First-principles data

Zr2O (001) (P42/mnm), 6.5 Å film
functional: PBEsol
work function: 3.28 eV

Lu5Ir2 (C2/c)
functional: HSE06
density of states within about 0.4 eV of the Fermi level: 0.651 states/eV per atom

In3Sn (I4/mmm)
functional: optPBE-vdW
density of states within about 0.2 eV of the Fermi level: 0.469 states/eV per atom
mean Fermi velocity: 12.62 10⁵ m/s

Y8ZnAl2 (100) (C2/m), 8.8 Å film
functional: r²SCAN+SOC
density of states within about 0.2 eV of the Fermi level: 0.978 states/eV per atom